1. CoNiCu4 (R-3m): WC (remark: doubtful: it includes the strain energy of another functional's geometry) formation energy 0.61 eV/atom
2. ScWC<sub>2</sub> (P6<sub>3</sub>/mmc): PET-OMat-S (machine-learned potential) formation energy -0.47 eV/atom
3. BaZn<sub>2</sub>Ga<sub>2</sub> (P4/nmm): PBEsol (remark: doubtful: it includes the strain energy of another functional's geometry) formation energy -0.33 eV/atom
4. EuSnNP (P3m1): r2SCAN (remark: doubtful: it includes the strain energy of another functional's geometry) formation energy -0.08 eV/atom
5. Nb2CSi (R-3m): optB86b-vdW (remark: doubtful: it includes the strain energy of another functional's geometry) formation energy -0.46 eV/atom
6. HfMoTi<sub>2</sub>O<sub>8</sub> (Cmm2): PBE formation energy -2.77 eV/atom
7. AlB<sub>3</sub>N<sub>2</sub>P<sub>2</sub> (P3m1): PBE+D3(BJ) formation energy -0.26 eV/atom
8. Ca2CdSnF8 (P4mm): PET-MAD-S 1.6+D3(BJ) (machine-learned potential) formation energy -3.18 eV/atom